Computed values

Compound	Space group	Case	Method	Remark	Result
Mg6ZnGa	I4/mmm	-	PBEsol	-	density of states N(E) averaged over approximately EF ± 0.2 eV 0.384 states/eV per atom
As1 Bi1 Ca2 K2	#99	(001)-plane biaxial strain: +1.5%, cell clamped out of plane	PBEsol	-	calculated minimum vertical band gap 1.024 eV
Mg1 Te6 Zn5	#156	-	r²SCAN	without LO-TO splitting	maximum zone-center phonon frequency (no LO-TO splitting) 289 cm⁻¹
D019 WCo3	P63/mmc	-	LDA	-	density of states N(E) averaged over approximately EF ± 0.2 eV 0.916 states/eV per atom; degree of spin polarisation around EF -0.99 %; largest atomic spin magnetic moment 0.231 Bohr magnetons